r2SCAN gives a neutral Va_Mg center in Mg₂LaZn₄ (I4/mmm) (calculated in a cell of 28 atoms) a mean outward shift of the defect site's first shell of neighbours of -0.187 Å and a largest shift of a host atom of 0.382 Å.
LDA predicts that a Bi_Pb center in Ti₆Pb₂O (P3̄m1) (1 in every 6 substituted) has a density of states within about 0.4 eV of the Fermi level of 1.084 states/eV per atom.
PET-OMAD-S (machine-learned potential) gives Ta₃W₂Al₆ (Cmmm) an energy of formation of -0.09 eV per atom.
PBEsol predicts that a Co_Ni center in Fe₇Ni (P4/mmm) (1 in every 4 substituted) (remark: doubtful) has a density of states within about 0.4 eV of the Fermi level of 1.363 states/eV per atom, a spin polarisation near the Fermi level of 8.72 %, a net spin moment of the cell of 25.72 μB and a largest spin moment on one atom of 1.719 μB.
LDA gives the (001) surface of Sc3GeTe2 (Fddd) (18.0 Å film) a density of states within about 0.2 eV of the Fermi level of 0.476 states/eV per atom.
HSE06 predicts that a Ge_Sb center (site 2 of 3) in In₂Al₂PSb₃ (P1) (1 in every 12 substituted) has a calculated widest gap near the Fermi level of 0.672 eV and a calculated gap between filled and empty levels of 0.000 eV.
rev-vdW-DF2+SOC gives a (0001) film of FeCo₄ (approximately 8 Å thick, {111} in cubic notation, with manganese replacing the outermost cobalt) a calculated band gap of 0.00 eV.
PET-OMAD-S (machine-learned potential) gives Te substituting for Sb (site 1 of 3) in In8P5Sb3 (P1) (1 in 6) a substitution energy of -0.45 eV.
HSE06 predicts that Mg2PtAl (P63/mmc) has a calculated band gap of 0.00 eV.
PBEsol predicts that CsKNa₁₀As₄ (C2/m) has a density of 2.306 g/cm³, a mean distance to the nearest neighbour of 3.014 Å, a lattice constant a of 12.42 Å, a lattice constant b of 8.931 Å, a lattice constant c of 9.933 Å and a β of the conventional cell of 113.5 °.
PBEsol predicts that the Co₃PdNi₂(112̄0) surface (P3m1) (3.8-Å-thick slab) has a net moment of 1.24 μB per atom.
r2SCAN+rVV10 gives a sheet of SnAt2 (P63mc) (2 layers) a mean electron mass of 0.18 electron masses.
LDA predicts that the (10-10) surface of Pb2CdSe3 (P-3m1) (14.6 Å film) has an electron affinity of 4.22 eV.
PBEsol gives a (0001) film of Zr₂CuZn₆ (thickness t ≈ 11 Å (ordered-cell indices), Hg substitution at the outermost Zn sites) a density of states within about 0.2 eV of the Fermi level of 0.698 states/eV per atom.
As measured, GeTe2 (phase not stated) has an optical gap of 0.84 eV (film, annealed at 60 °C, partly crystallised, Tauc plot). HSEsol+SOC predicts that GeTe₂ (I4̄2d) has a calculated band gap of 0.00 eV.
HSE06 gives NbPtCu₄ (F4̄3m) a calculated band gap of 0.00 eV.